{"formula": "Pt3Ni", "sg": "P-6m2", "case": "neutral Ni-on-Pt antisite (next to 12 Pt), 36-atom cell, Pt-rich", "xc": "HSE06", "remark": "doubtful: it includes the strain energy of another functional's geometry", "E_form [eV]": 0.28}